Compound	System	Functional	Remark	Result
aqueous-phase Si–N bond breaking by H3PO4 in silicon nitride modeled by the Si(NH2)3-NHSi(OH)3 cluster	explicit solvation by 3 further H2O, 1 mol dm⁻³ etchant, by an associative mechanism	ωB97M-V/SMD//B3LYP-D4	this method missed its lab check; the change with temperature is unreliable; probably overstates the barrier, as another protonated group would leave first; ωB97M-V's Si-N barriers are far below those from measured etch rates	activation free energy at 80 °C (largest rise from the reactants or any earlier minimum) 58.3 kJ/mol; log10 of the Eyring rate constant per bond (s⁻¹) at 80 °C and 1 M etchant 4.2; activation free energy at 160 °C (largest rise from the reactants or any earlier minimum) 61.3 kJ/mol; log10 of the Eyring rate constant per bond (s⁻¹) at 160 °C and 1 M etchant 5.6
the aqueous cleavage of the Ge-Ge bond of GeH(GeH3)F-GeH3 (a cluster model of germanium) by HF2⁻	3 further explicit waters, etchant at 1 mol/L, associative path	ωB97M-V/SMD//B3LYP-D4	this method missed its lab check; the change with temperature is unreliable; ωB97M-V's barriers for Ge and SiGe are far above those from measured etch rates	activation free energy at 80 °C (largest rise from the reactants or any earlier minimum) 146.2 kJ/mol; log10 of the Eyring rate constant per bond (s⁻¹) at 80 °C and 1 M etchant -8.8